Calculated properties

MgGa2GeN4 (space group I-4)
functional: GIPAW in r²SCAN-L, on the structure from r²SCAN
²⁵Mg chemical shift: 76.7 ppm